1. ThRh2B2C (I4/mmm), (100) surface, 5.8 Å film: r2SCAN+SOC average DOS within approximately ±0.2 eV of the Fermi level 0.470 states/eV per atom
2. indium vanadate-I, Ge incorporated on the O sublattice (site 4 of 5), 1/16 substitution: r2SCAN meta-GGA (remark: doubtful: two programs disagree under PBEsol) maximum site-projected spin moment 0.756 μ_B
3. BeHg3Zn2Te6 (Cm), neutral Zn vacancy defect (site 1 of 2), 36-site supercell, all Δμ = 0 relative to the elemental phases: PET-OMat-S+D3(BJ) (machine-learned potential) defect formation enthalpy ΔHf 1.51 eV
4. CdHg3Te4 (11-20) (R3m), 6.9 Å slab: DFT-LDA ionization energy 5.15 eV
5. Zr2VTe6, neutral Te vacancy defect (next to 2 V and 1 Zr) in a sheet, 27 atoms per supercell: DFT (PBEsol) (remark: doubtful) net spin magnetisation per cell 5.058 μ_B
6. Cu3Nb2O8 (P-1), Au incorporated on the Cu sublattice (site 1 of 2), 1/6 substitution: HSE06 hybrid DFT (remark: not the ground state) calculated gap between the highest occupied and lowest unoccupied levels 1.557 eV, net spin magnetisation per cell 4 μ_B, maximum site-projected spin moment 0.760 μ_B
7. Ti6CoSe2 (10-10) (P-62m), 5.9 Å slab: HSE06 hybrid DFT work function φ 3.80 eV
8. TaWN (P4/nmm), Zr substituting for Ta, 1 in 8: PET-MAD-S 1.6 (machine-learned potential) substitutional energy -1.30 eV
9. Sc2TaNbGe2 (001) (P-4m2), 14.7 Å slab: vdW-DF-C09 work function φ 2.25 eV
10. SrNi2P2 (100) (I4/mmm), 15.6 Å slab: r2SCAN meta-GGA work function φ 4.01 eV
11. NaCd2InS4 (100) (I-42m), 6.0 Å slab: DFT-LDA (remark: doubtful: it includes the strain energy of another functional's geometry) surface formation energy 0.65 J/m^2
12. MoWPt6Cu4 (I4/mmm): DFT-LDA (remark: doubtful: it includes the strain energy of another functional's geometry) ΔE_mix vs. P4/mmm MoPt3Cu2 and P4/mmm WPt3Cu2 -2.004 meV/atom
13. hafnium triselenide (HfSe3) (P21/m), Pt incorporated on the Se sublattice (site 1 of 3), 1/24 substitution: rVV10 average DOS within approximately ±0.4 eV of the Fermi level 0.148 states/eV per atom
14. FrMnSb (P4/nmm), Ge incorporated on the Sb sublattice, 1/8 substitution: DFT (PBEsol) (remark: doubtful: the moment doesn't fit the electron count, so bands are partly filled on this k-mesh) calculated maximum gap around the Fermi energy 0.340 eV, calculated gap between the highest occupied and lowest unoccupied levels 0.000 eV
15. ScNi8Au3 (R3m), neutral Sc-on-Au antisite defect (next to 3 Au, 12 Ni and 1 Sc), 36 atoms per supercell: vdW-DF-cx (remark: doubtful: the average over energy may be far from the value at the Fermi level itself, and can even change the other way) average DOS within approximately ±0.4 eV of the Fermi level 1.036 states/eV per atom
16. Ba2Pd6SiP (R-3m), neutral Si-on-Pd antisite defect, 30-site supercell, all Δμ = 0 relative to the elemental phases: PET-MAD-S 1.6 (machine-learned potential) defect formation enthalpy ΔHf 0.89 eV
17. Mg2LaPt2 (I4/mmm), Co incorporated on the Pt sublattice, 1/10 substitution: r2SCAN meta-GGA substitutional energy 3.03 eV
18. MgCu9Sn2 (R-3m): optB88-vdW average DOS within approximately ±0.4 eV of the Fermi level 0.335 states/eV per atom
19. Ni2In3 (P-3m1), Mg incorporated on the Ni sublattice, 1/12 substitution: DFT-LDA average DOS within approximately ±0.4 eV of the Fermi level 0.333 states/eV per atom
20. KAuBr3, (100)-cut slab, approximately 11 Å thick, indexed in the unit cell of the ordered structure: optB88-vdW CBM depth below vacuum 5.11 eV
21. Sc5Co2As (Fmmm), neutral Sc vacancy (9-fold site), 32-atom cell: HSE06 hybrid DFT average DOS within approximately ±0.4 eV of the Fermi level 0.598 states/eV per atom
22. ScAl5As5Se (P1): MACE-MPA-0 (machine-learned potential) E_f -0.44 eV/atom
23. Sc3GeTe2 (010) (C2/c), 18.1 Å slab: HSE06 hybrid DFT average DOS within approximately ±0.2 eV of the Fermi level 0.359 states/eV per atom
24. ZrVO4F (C2/m), neutral F vacancy defect, 28 atoms per supercell: DD-RSH-CAM (remark: doubtful: the k-mesh, or the interpolation on it, may be too coarse) calculated gap between the highest occupied and lowest unoccupied levels 1.009 eV